Computed values

Compound; Symmetry; Functional; Remark; Theoretical bandgap [eV]
monoclinic AgSeS2O8; No. 12; HSE; -; 1.7
tetragonal Hf3MnRu2; No. 123; r²SCAN; -; 0.0
orthorhombic Sc2FeGe2; No. 55; HSE; -; 0.0
triclinic C9H13N4NdO9; No. 2; HSE; 4f levels left out; 4.0
monoclinic KCmW2O8; No. 15; HSE; -; 4.9
tetragonal Ta4FeNi; No. 124; r²SCAN; -; 0.0
triclinic H14SiC4N2F6; No. 2; HSE; -; 9.2
monoclinic Co(VO)2(PO4)2; No. 14; HSE; -; 3.4
triclinic C28H32N2Si2; No. 2; HSE; -; 3.1
monoclinic Ag4ZnF7; No. 12; HSE; -; 0.0
rhombohedral Tl3Sc3NpSe8; No. 166; HSE; -; 1.0
C4H4N2; Pna21; r2SCAN+rVV10; -; 3.5